Simulation summary

An O atom (bonded to 2 In and 1 Ga; 2.95 Å from the defect) at interstitial H (charge -1; as H on metal; nearest metals In at 1.9 Å, In at 2.0 Å, Zn at 2.2 Å, Ga at 3.2 Å and Zn at 3.3 Å) in amorphous InGaZnO4 with a low mass density of 5.53 g cm⁻³ was studied in DFT-r2SCAN (remark: such values missed their lab check; a learned potential made the glass; usually not the lowest form at this charge), where its ¹⁷O quadrupole coupling C_Q (eQV_zz/h) equals 6.47 MHz and its EFG tensor asymmetry equals 0.10. Within transition-state theory on r2SCAN+rVV10, one Ar atom on free-standing graphene with a six-atom hole (one ring) whose 6 rim atoms each carry one H (remark: not checked against measurements; rough, by a factor of ten or more; no tunnelling) is found to have a log10 of the permeation rate per pore in s⁻¹ from the gas at 1 bar and 25 °C of -31.3, a log10(A/s⁻¹) for barrier crossing through the sheet, per pore, from the gas at 1 bar and 25 °C of 5.6, a log10 of the permeation rate per pore in s⁻¹ from the gas at 1 bar and 400 °C of -10.5 and a log10(A/s⁻¹) for barrier crossing through the sheet, per pore, from the gas at 1 bar and 400 °C of 5.8. Within RPBE//rev-vdW-DF2, the reaction RhCl(PF3)2* + SiCl3* → Rh(PF3)2* + SiCl4* on Si-terminated MnP-type RhSi(011) (axes b < a < c) (remark: further bonds break past the saddle) is found to have an energy barrier measured from the isolated adsorbed reactants of 1.24 eV. La(Al) in alpha-Al2O3 in R-3c, no. 167 (neutral, La relaxed off the site, 1e20 defects/cm³) was studied in HSE06 (partly with r2SCAN force constants) + T-matrix and Boltzmann transport (remark: the same calculation in r2SCAN missed its lab check; may not be converged in the phonon mesh), where its 300 K lattice thermal conductivity k⊥c equals 24.7 W/mK and its lattice contribution to the thermal conductivity in the c direction at 300 K equals 25.8 W/mK.